DFT results

| Formula | Symmetry | System | Theory | Remark | Result |
|---|---|---|---|---|---|
| cubic ordered In$_{0.25}$Al$_{0.75}$As | P-43m | indium-site rhenium, ordered alloy | HSE06 | spin-orbit coupling matters here, and is left out; less sure for a partly filled d or f shell; a charge may not be stable | (+2/+1) defect level above the top of the valence band 0.17 eV; (+2/+1) defect level below the bottom of the conduction band 1.98 eV |
| interstitial O in amorphous In-Ga oxide (In:Ga = 1:5) | - | at a site where it rests at charge 0 as a peroxide ion, with O bonded to Ga at 2.00 Å, Ga at 2.09 Å, and O bonded to Ga at 1.87 Å, Ga at 1.99 Å | HSE06 | a learned potential made the glass; not checked against measurements, and a related check on crystals missed; one site in one model; includes a lasting rearrangement of the glass | (0/-2) defect level above the top of the valence band 1.84 eV |